First-principles data

compound & case & method & remark & kinetic energy of the projectile (at 0.8 fs) [eV] & kinetic energy of the projectile (at 5 fs) [eV] & kinetic energy of the projectile (at 9.2 fs) [eV] & kinetic energy of the projectile (at 13.5 fs) [eV] & kinetic energy of the projectile (at 17.9 fs) [eV] & kinetic energy of the projectile (at 22.5 fs) [eV] \\
\hline
initially bare monoclinic HfO2(-111), after adding 10.7 HF per nm² & one impact of a neutral 50 eV Ar atom, perpendicular impact on a slab at 0 K, lateral offsets of 1.26 Å from H lying 0.3 Å below the uppermost host atom and 1.79 Å from F lying 0.2 Å below it, depth negative above that atom & r²SCAN molecular dynamics & the total energy wasn't well conserved; one trajectory, not a mean & 50.02 & 49.94 & 49.25 & 46.78 & 42.84 & 36.84 \\